Calculated properties

| formula | space group | system | method | remark | result | measured |
|---|---|---|---|---|---|---|
| InAl2N3 | #8 | - | PBE | - | volume 12.3 Å³ per atom | - |
| TiW2CN2 | #187 | neutral N-on-C antisite defect, calculated in a cell of 24 atoms | PBE | - | density of states within about 0.4 eV of the Fermi level 0.203 states/eV per atom | - |
| ZrV2O6H2 | P-3m1 | sheet, 1 layer | PBEsol | - | electron affinity 5.08 eV | - |
| ZnSe (zinc selenide) | - | (11-20)-oriented slab, about 8 Å thick, with sulfur in place of the outermost selenium | HSE06 | - | theoretical smallest direct gap 3.222 eV | - |
| ScNbO4 | P21 | neutral O interstitial, 24-atom cell, from the pure elements | PBEsol | doubtful: it includes the strain energy of another functional's geometry | formation energy 0.15 eV | - |
| Li3SbSe3 | #148 | - | PBEsol | - | hole mass (harmonic mean over directions) 1.130 m_e | - |
| Co4NiAl5 | #83 | neutral Al vacancy (8-fold site), calculated in a cell of 30 atoms | PBE | - | mean outward shift of the defect site's first shell of neighbours -0.010 Å; largest shift of a host atom 0.042 Å | - |
| HfZrGe2O8 | #82 | Al-on-Ge substitution (site 2 of 2), 1 of 4 replaced | PBEsol | - | net spin moment of the cell 0.997 μB; largest spin moment on one atom 0.105 μB | - |
| TiMoS2Se2 | #156 | neutral Se vacancy (next to 3 Mo), calculated in a cell of 24 atoms | GFN1-xTB (tight binding) | - | density of states within about 0.4 eV of the Fermi level 0.634 states/eV per atom | - |
| LiAgTaNbO6 | #146 | - | PBEsol | - | volume 11.5 Å³ per atom | - |
| (11-20)-oriented ordered Cd0.5Zn0.5O surface | #160 | slab thickness = 8.4 Å | PBEsol | - | mean distance to the nearest neighbour 1.975 Å; distance between the film's outermost nuclei 7.158 Å; shortest distance between two atoms 1.858 Å | - |
| ordered Al0.5In0.5N | #10 | - | r2SCAN | - | volume 10.5 Å³ per atom | - |
| PbPd2As2 | #129 | - | PET-MAD-S 1.6 (machine-learned potential) | without LO-TO splitting | highest zone-center phonon frequency 196 cm⁻¹ | - |
| ZrNCl (zirconium nitride chloride) | - | neutral N vacancy in a sheet, calculated in a cell of 24 atoms | AM05 | doubtful: the moment doesn't fit the electron count, so bands are partly filled on this k-mesh | theoretical widest gap near the Fermi level 1.056 eV; theoretical gap between filled and empty levels 0.000 eV | - |
| (11-20)-oriented 1T-nickel ditelluride surface | - | slab thickness = 3.9 Å | r2SCAN | - | density of states within about 0.2 eV of the Fermi level 0.682 states/eV per atom | - |
| ordered Ge2.5Si0.5N4 | #82 | neutral Cu interstitial defect, calculated in a cell of 28 atoms | PBE | - | largest shift of a host atom 0.511 Å | - |
| (001)-oriented CdAs surface | #61 | slab thickness = 8.0 Å | PBEsol | - | surface energy 0.44 J/m² | - |
| NiIr2Si6 | #71 | - | PBE | - | density of states within about 0.4 eV of the Fermi level 0.250 states/eV per atom; shear modulus (Hill average) 45.56 GPa; Young's modulus (Hill average) 125.6 GPa; highest zone-centre vibration of the computed cell 381.8 cm⁻¹ | - |
| 15R-SiC | R3m | neutral C vacancy (site 2 of 5), 40-atom cell | HSE06@PBE | - | theoretical widest gap near the Fermi level 1.486 eV; theoretical gap between filled and empty levels 0.520 eV | undoped SiC (15R, R3m): band gap = 3.0 eV (indirect) |
| SrAlSnH | P3m1 | P substituting for Sn, 1 in 9 | TPSS | doubtful: it includes the strain energy of another functional's geometry | substitution energy -0.52 eV | - |
| (111)-oriented L12 Pd3Sn surface | - | slab thickness = 7.0 Å | PET-MAD-S 1.6 (machine-learned potential) | - | surface energy 1.29 J/m² | - |
| WMoS2Se2 | #187 | neutral W vacancy, calculated in a cell of 24 atoms | PBE+D3(BJ) | doubtful: the moment doesn't fit the electron count, so bands are partly filled on this k-mesh | net spin moment of the cell 0.735 μB; largest spin moment on one atom 0.086 μB | - |
| AgAlCl4 (silver tetrachloroaluminate) | #2 | - | LDA | - | mean electron effective mass 0.37 electron masses | - |
| Sn3PtSe8 | #164 | neutral Sn self-interstitial, calculated in a cell of 36 atoms | rVV10 | - | theoretical gap between filled and empty levels 0.000 eV | - |